PBEsol run on 2H-BaNiO3, -2% biaxial strain in the (0001) plane (remark: doubtful: two programs disagree under PBEsol) finished: strain energy = 8.252 meV per atom
PBEsol run on Au2In2Sb in P-3m1, +1% biaxial strain in the (0001) plane finished: strain energy = 0.902 meV per atom, mean biaxial stress (tension positive) = 0.544 GPa
PBEsol run on Pb3Si3N8 in P-6, -1.6% biaxial strain in the (0001) plane finished: strain energy = 5.636 meV per atom, mean biaxial stress (tension positive) = -4.013 GPa
rigid-ion Morse (force field) run on pyrite-type SnO2 in Pa-3, +3.38% shear strain between [110] and [001] finished: strain energy = 4.824 meV per atom, shearing stress (τ) = 4.089 GPa
PET-OMat-S (machine-learned potential) run on PtPd2NiGe4 in Pm, +3% uniaxial strain along [001] finished: strain energy = 4.069 meV per atom, longitudinal stress in uniaxial tension (+) or compression (−) = 2.615 GPa
MACE-MPA-0 (machine-learned potential) run on NpFe2Si2 in I4/mmm, +3% biaxial strain in the (001) plane finished: strain energy = 16.45 meV per atom, mean biaxial stress (tension positive) = 5.948 GPa
PBEsol run on ordered ZnSiP0.5SbAs0.5 in C2, +4.5% biaxial strain in the (001) plane finished: strain energy = 33.41 meV per atom, mean biaxial stress (tension positive) = 4.809 GPa
PET-MAD-S 1.6 (machine-learned potential) run on NaNbWO6 in P-421m, -1% biaxial strain in the (001) plane finished: strain energy = 1.986 meV per atom, mean biaxial stress (tension positive) = -2.583 GPa
LDA+U run on rock-salt ZnO in Fm-3m, -1.5% uniaxial strain along [001] finished: strain energy = 1.254 meV per atom, longitudinal stress in uniaxial tension (+) or compression (−) = -2.939 GPa
PBEsol run on BaScAuTe3 in Cmcm, -2.4% biaxial strain in the (001) plane, other dimensions held finished: strain energy = 12.60 meV per atom, mean biaxial stress (tension positive) = -3.089 GPa
EAM (force field) run on Ti2CoCuAl4 in R-3m, +0.5% biaxial strain in the (11-20) plane finished: strain energy = 0.170 meV per atom, mean biaxial stress (tension positive) = 0.358 GPa
r2SCAN run on ordered In0.25Al0.75P0.75Sb0.25 in Pmm2, +2% uniaxial strain along [001] finished: strain energy = 2.240 meV per atom, longitudinal stress in uniaxial tension (+) or compression (−) = 1.546 GPa
SevenNet-0 (machine-learned potential) run on Sr2UCu2S5 in C2/m, +3% shear strain between [001] and [010] finished: strain energy = 1.036 meV per atom, shearing stress (τ) = 0.510 GPa
EAM (force field) run on khatyrkite (Al2Cu), +1.2% biaxial strain in the (100) plane finished: strain energy = 2.921 meV per atom, mean biaxial stress (tension positive) = 2.571 GPa
PBEsol run on CaRh3Ge2 in P6/mmm, -3% uniaxial strain along [0001] (remark: doubtful) finished: strain energy = 11.81 meV per atom
PET-MAD-S 1.6 (machine-learned potential) run on Pt in R-3m, +2% biaxial strain in the (0001) plane finished: strain energy = 8.462 meV per atom, mean biaxial stress (tension positive) = 4.089 GPa
rev-vdW-DF2 run on rhombohedral As2Te3, +1.5% biaxial strain in the (0001) plane finished: strain energy = 2.955 meV per atom, mean biaxial stress (tension positive) = 1.112 GPa
CHGNet 0.3.0 (machine-learned potential) run on U2TlSe6 in Immm, +3.6% biaxial strain in the (001) plane, other dimensions held finished: strain energy = 10.83 meV per atom, mean biaxial stress (tension positive) = 1.696 GPa
WC run on rhombohedral Bi, -2% biaxial strain in the (10-10) plane (remark: doubtful: this method may have relaxed the cell to another structure than the given one) finished: strain energy = 2.455 meV per atom, mean biaxial stress (tension positive) = -0.296 GPa
r2SCAN run on eta-AuSn4 in Ccce, +2.4% uniaxial strain along [100] (remark: doubtful) finished: strain energy = 2.592 meV per atom
PET-OMat-S (machine-learned potential) run on LaRuPbSi in P21/m, +2% uniaxial strain along [010], other dimensions held finished: strain energy = 4.029 meV per atom, longitudinal stress in uniaxial tension (+) or compression (−) = 2.749 GPa
PET-OMAD-S (machine-learned potential) run on Sc3InAl2N6 in Amm2, -1.2% uniaxial strain along [010] finished: strain energy = 1.350 meV per atom, longitudinal stress in uniaxial tension (+) or compression (−) = -3.583 GPa
rev-vdW-DF2 run on TiMoSe2Te2 in P3m1, +0.8% biaxial strain in the (0001) plane finished: strain energy = 0.937 meV per atom, mean biaxial stress (tension positive) = 0.976 GPa
PBEsol run on NaLa2TaO6 in P21/c, -0.5% biaxial strain in the (001) plane finished: strain energy = 0.536 meV per atom, mean biaxial stress (tension positive) = -1.035 GPa